{"compound": "Zr2CSn MAX phase", "system": "neutral Sn vacancy, 32-atom cell, from the pure elements", "method": "GGA-PBEsol", "formation enthalpy [eV]": 2.66}
{"compound": "AuSb2", "space_group": "Pa-3", "system": "neutral Au-on-Sb antisite, 24-atom cell, Au-rich", "method": "RPBE", "remark": "doubtful: it includes the strain energy of another functional's geometry", "formation enthalpy [eV]": 0.69}
{"compound": "SnSi5C6", "space_group": "Cm", "system": "neutral C vacancy (site 1 of 6), 36-atom cell, from the pure elements", "method": "r²SCAN", "formation enthalpy [eV]": 2.00}
{"compound": "GeSi11", "space_group": "Cm", "system": "neutral Si vacancy (site 9 of 11), 36-atom cell, Ge-rich", "method": "LDA", "remark": "doubtful: it includes the strain energy of another functional's geometry", "formation enthalpy [eV]": 3.29}
{"compound": "PdPt3Ge2Si2", "space_group": "Pm", "system": "neutral Ge-on-Pd antisite, 32-atom cell, from the pure elements", "method": "r²SCAN", "remark": "doubtful: it includes the strain energy of another functional's geometry", "formation enthalpy [eV]": 3.20}
{"compound": "HgLi2I4", "space_group": "P-42m", "system": "neutral Hg vacancy, 28-atom cell, from the pure elements", "method": "PET-OMat-S (machine-learned potential)", "formation enthalpy [eV]": 2.30}
{"compound": "B3NP2", "space_group": "Imm2", "system": "neutral O at an interstitial site, 30-atom cell, from the pure elements", "method": "LAK", "remark": "doubtful: it includes the strain energy of another functional's geometry", "formation enthalpy [eV]": 0.92}
{"compound": "AlGa3InAs5", "space_group": "Cm", "system": "neutral Ga vacancy (site 3 of 3), 30-atom cell, from the pure elements", "method": "PET-OMat-S (machine-learned potential)", "formation enthalpy [eV]": 3.17}
{"compound": "kesterite-type SnZnCu2S4", "system": "neutral native Sn interstitial, 32-atom cell, from the pure elements", "method": "PET-MAD-S 1.6 (machine-learned potential)", "formation enthalpy [eV]": 2.73}
{"compound": "Hg2CdSeTe2", "space_group": "P3m1", "system": "neutral native Te interstitial, 24-atom cell, from the pure elements", "method": "r²SCAN", "remark": "doubtful: it includes the strain energy of another functional's geometry", "formation enthalpy [eV]": 1.32}
{"compound": "Ti2N2O", "space_group": "Cmc21", "system": "neutral O vacancy, 30-atom cell, from the pure elements", "method": "GGA-PBE", "formation enthalpy [eV]": 6.03}
{"compound": "SiGeO4", "space_group": "Cmmm", "system": "neutral O vacancy (next to 2 Ge and 1 Si), 24-atom cell, from the pure elements", "method": "SevenNet-0 (machine-learned potential)", "formation enthalpy [eV]": 4.83}
{"compound": "Ga2Ag", "space_group": "P4/mmm", "system": "neutral Ga vacancy, 24-atom cell, Ga-rich", "method": "LDA", "remark": "doubtful: it includes the strain energy of another functional's geometry", "formation enthalpy [eV]": 1.09}
{"compound": "SiC", "space_group": "I-4m2", "system": "neutral Si vacancy, under +1% of biaxial strain in the (001) plane, 32-atom cell, Si-rich", "method": "RPBE", "remark": "doubtful: it includes the strain energy of another functional's geometry", "formation enthalpy [eV]": 7.36}
{"compound": "SnSi3C2Ge2", "space_group": "R3m", "system": "neutral O at an interstitial site, 32-atom cell, from the pure elements", "method": "LAK", "remark": "doubtful: it includes the strain energy of another functional's geometry", "formation enthalpy [eV]": -2.86}
{"compound": "CuPt-type GaInAs2", "system": "neutral As-on-In antisite, 28-atom cell, from the pure elements", "method": "WC", "remark": "doubtful: it includes the strain energy of another functional's geometry", "formation enthalpy [eV]": 1.55}